First-principles data

- diamond cubic Si (space group Fd-3m), interstitial Mo, charge +1, spin 1/2, about C3v symmetry, nucleus: Si with 4 Si at 2.35 to 2.36 Å, 4.52 Å from the atom with the most spin, mean of 3 alike: hybrid DFT (HSE06) (remark: sensitive to the k-mesh) atomic spin population (Voronoi partitioning) 0.002 electrons, s-orbital spin population in the atom's PAW sphere 0.001 electrons, p-orbital spin population in the atom's PAW sphere 0.001 electrons